First-principles data

r²SCAN+D3(BJ) gives a nanosheet of ReNbS$_4$ [P$\bar{1}$] (1L) an IP of 6.07 eV.
TASK predicts that the (110) surface of CaC4O4 [I41/amd] (9.7 Å film) has an IP of 7.14 eV.
HSE06 gives a (110) slab of ScNaCs$_2$H$_6$ (ca. 9 Å thick, outermost hydrogen exchanged for fluorine) an IP of 5.95 eV.
HSEsol predicts that U$_2$N$_2$Te(101) [I4/mmm] (3.7 Å slab) has an IP of 3.03 eV.